DFT results

With r2SCAN+rVV10, we obtain for the reaction N2H4(g) + C2H5* → N2H3* + C2H6(g) (exchange with a surface group; the molecule's H atom bonds to the surface group's C atom, and the rest of the molecule stays on the surface) at a surface Ga atom on otherwise uncovered (10-10) surface of GaN (neighbouring N capped by H, 1.32 nm² simulation cell) a transition-state Bader charge of the reacting Ga atom of 1.66 e, a transition-state Bader charge of the reacting C atom of -0.35 e, a transition-state Bader charge of the reacting N atom of -0.89 e and a transition-state Bader charge of the reacting H atom of 0.26 e. Calculations on cleavage of the Si–O bond in Si(CH3)2(OH)-OSiH3, a molecular model of low-k organosilicate glass, by the H2PO4⁻ ion in water (extra explicit waters: 3, etchant: 1 M, mechanism: associative) with r2SCAN-D4/SMD//B3LYP-D4 (remark: this method missed its lab check; the change with temperature is unreliable) yield a log10 of the reaction rate per bond in 1/s from the Eyring equation at 80 °C with 1 M etchant of -2.1 and a log10 of the reaction rate per bond in 1/s from the Eyring equation at 160 °C with 1 M etchant of -1.1. Calculations on Ga on Si's site near the interface of Si3N4 on the polar faces of Al0.25Ga0.75N (2.8 Å into the amorphous Si3N4 from interface 2, the N face, (000-1), of Al0.25Ga0.75N against Si3N4, at a site bonded to 4 N) with HSE06 hybrid DFT (remark: one site in one model; one charge is only metastable; the glass itself may hold the carrier; not converged with the cell's size; this method missed its lab check; includes rebonding) yield a total mass-weighted displacement, -1/-3 of 8.2 amu^½ Å. Calculations on H substituting for one Ru atom at a depth of 0.7 Å in Ru(10-10) (H off-centre in the vacancy, vacancy formation energy included) with BEEF-vdW on rescaled rev-vdW-DF2 geometries (remark: the same calculation in rev-vdW-DF2 missed its lab check on pure metals) yield a replacement energy of Ru by H, with ½ H2(g) as the H source and solid Ru as the Ru reservoir of 1.16 eV and a segregation energy relative to the equivalent site 4.6 Å below the surface (negative if this site is favored) of -1.48 eV. With r2SCAN meta-GGA, we obtain for a Na dopant on a Ga site (Na(Ga)) in monoclinic gallia (Ga site in a shell of 6 O, mean radius 2.00 Å, charge states +1 and 0 with net moments of 1 μB and 0 μB respectively) (remark: the spin is unsure; the host also self-traps holes; such energies were too low in their lab check) a vertical excitation energy from the VBM to the defect level, initial charge state +1 of 0.82 eV. Calculations on a gain peak (mostly the N-H stretch of weakly hydrogen-bonded NH bonded to two Si) in the infrared difference spectrum (after less before, reacting groups only, field normal to the surface, 20 cm-1 line width) of the step N-H* + HfCl4 → N-HfCl3* + HCl on (0001) surface of β-Si3N4 bearing 6.0 NH2 and 6.0 NH per square nanometer (1.5 nm² per periodic cell) with r2SCAN+rVV10 (remark: such values missed their lab check in r2SCAN+rVV10; the product may have lower forms) yield a harmonic vibrational frequency of 3492 1/cm. Calculations on a dangling O bond (O bonded to only one Hf) near the amorphous HfO2/single-layer WSe2 interface (1.3 Å into the amorphous HfO2 from interface 1, Fermi level at the VBM of monolayer WSe2, against H2 molecules) with r2SCAN+rVV10 (remark: one site in one model; includes a wider rearrangement of the stack; not checked against measurements) yield a defect formation energy at charge +1, measured from the H-passivated configuration of the site of 2.98 eV. With rev-vdW-DF2//r2SCAN+rVV10, we obtain for the removal of one surface atom as CCl4(g) on initially bare 4H-SiC(11-20), after adsorbing 7.5 Cl per nm² (1.07 nm² cell) (remark: not checked against measurements; an upper bound) an energy required for removal at the least strongly held site found, any ligands being taken from the surface of 7.58 eV.